r2SCAN predicts that In4AlSb5 (Cm) has a volume of 34 Å³/atom.
PBEsol gives EuGeN2 (P3m1) a formation energy of -0.5 eV/atom.
PBEsol gives AgNaBr2 (R-3m) a lattice constant a of 4.144 Å and a lattice constant c of 19.67 Å.
revPBE gives Na3PSe4 (sodium tetraselenophosphate) (P-421c) a theoretical band gap of 1.2 eV.
PBE gives PdAu2 (001) (Cmcm) (8.2 Å film) (remark: doubtful) a density of states within about 0.2 eV of the Fermi level of 0.415 states/eV per atom.
PBEsol gives Fe substituting for Al in B2 IrAl (Pm-3m) (1 in 16) a net spin moment of the cell of 4.074 μB and a largest spin moment on one atom of 3.078 μB.
revTPSS predicts that a neutral Ag vacancy defect (Vac(Ag)) in Heusler AuAgZn2 (32-atom cell, from the pure elements) (remark: doubtful: it includes the strain energy of another functional's geometry) has a formation energy of 0.6 eV.
PET-OMAD-S (machine-learned potential) gives a Zn dopant on an Ag site (Zn(Ag)) in Ag2Ta2S3Te3 (Amm2) (1 in 6) a substitution energy of -0.3 eV.
MACE-MPA-0 (machine-learned potential) predicts that Y3InO6 (Pc) has a transverse speed of sound in a polycrystal of 3.175 km/s and an elastic Debye temperature of 438.7 K.
PBEsol gives a neutral O vacancy defect (Va(O)) (next to 2 Ti and 1 V) in HfTi2VO8 (P2/m) (24-atom cell) a mean outward shift of the defect site's first shell of neighbours of 0.212 Å and a largest shift of a host atom of 0.239 Å.
PBEsol gives the (10-10) surface of MoCrC2 (P-3m1) (7.3 Å film) (remark: doubtful) a surface energy of 2.5 J/m2.
optB88-vdW predicts that TiSSe (P63mc) has a density of states within about 0.2 eV of the Fermi level of 0.192 states/eV per atom.
PBE+D3 predicts that MgCdZn2O4 (11-20) (P3m1) (8.3 Å film) (remark: doubtful: it includes the strain energy of another functional's geometry) has a surface energy of 1.3 J/m2.
PBE+D3 predicts that BiSbTe3 (R3m) has a formation energy of -0.2 eV/atom.
PBE+D3(BJ) predicts that a Sb dopant on a Mg site (Sb(Mg)) in CaMgF4 (Cmmm) (1 in 4) has a net spin moment of the cell of 1 μB and a largest spin moment on one atom of 0.998 μB.
PBE predicts that L10 MnGa (P4/mmm) has a lattice constant a of 2.709 Å, a lattice constant c of 3.657 Å, a density of 7.713 g/cm³, a mean distance to the nearest neighbour of 2.648 Å and a shortest distance between two atoms of 2.648 Å.
PBE predicts that the (010) surface of NbV (Cmmm) (4.6 Å film) has a theoretical band gap of 0.0 eV.
PBEsol gives a neutral O vacancy (site 1 of 4) in LuScSi2O7 (C2) (33-atom cell) a largest shift of a host atom of 0.199 Å.
SevenNet-0 (machine-learned potential) gives LaGdO2S (P3m1) a bulk modulus of 103 GPa.
PBE predicts that Mn2Co4TlGa (R-3m) has a lattice constant a of 4.145 Å and a lattice constant c of 20.64 Å.
LDA predicts that TiTaGe2Si2 (C2) (remark: doubtful: it includes the strain energy of another functional's geometry) has a formation energy of -0.5 eV/atom.
MACE-MPA-0 (machine-learned potential) gives CuGaS2 (P3m1) a bulk modulus of 67 GPa. When CuGaS2 (gallite, I-42d) is measured, the bulk modulus is 96 GPa (isothermal, static compression).
r2SCAN+D3(BJ) predicts that a W dopant on a Mo site (W(Mo)) in NbMoS2Se2 (P3m1) (1 in 4) (remark: doubtful) has a density of states within about 0.4 eV of the Fermi level of 0.369 states/eV per atom.
PBEsol predicts that a Br dopant on a Cl site (Br(Cl)) in Sr2CrO4Cl (Pbcm) (1 in 4) has a substitution energy of 0.4 eV.
PBEsol predicts that ScInN2 (Pmmn) has a hole mass (harmonic mean over directions) of 0.572 m_e, a shear modulus (Hill average) of 114.2 GPa, a Young's modulus (Hill average) of 286.4 GPa, a Poisson's ratio (Hill average) of 0.254, a longitudinal speed of sound in a polycrystal of 7.269 km/s and a transverse speed of sound in a polycrystal of 4.173 km/s.
HSE06+D3(BJ) gives wurtzite CuCl (P63mc) a theoretical band gap of 2.4 eV. In experiments on CuCl (γ, cubic), the band gap is 3.4 eV (direct, at low temperature).
PBEsol gives a (110)-oriented film of Au5Ag (about 8 Å thick ({210} on the underlying cubic axes), with Pd for the outermost Au) a density of states within about 0.2 eV of the Fermi level of 0.362 states/eV per atom.
r2SCAN gives an O dopant on a B site (O(B)) in Mo3B (Cmcm) (1 in 6) a density of states within about 0.4 eV of the Fermi level of 0.619 states/eV per atom.
PBEsol predicts that the (111) surface of Co (Fm-3m) (12.0 Å film) has a mean distance to the nearest neighbour of 2.406 Å, a distance between the film's outermost nuclei of 9.916 Å and a shortest distance between two atoms of 2.396 Å.
HSEsol gives the (001) surface of diamond cubic Si (Fd-3m) (17.8 Å film, hydrogen-capped) a theoretical smallest direct gap of 1.482 eV. Experimentally, bulk Si (diamond, Fd-3m) has a smallest direct gap of 3.4 eV (approximate).
PBE gives the (111) surface of Pt (Fm-3m) (6.9 Å film) a mean distance to the nearest neighbour of 2.805 Å, a distance between the film's outermost nuclei of 4.618 Å and a shortest distance between two atoms of 2.805 Å.
PET-OMat-S+D3(BJ) (machine-learned potential) predicts that a Cl dopant on a S site (Cl(S)) (site 1 of 5) in Sn3S5Se (P3m1) (1 in 20) has a substitution energy of -0.7 eV.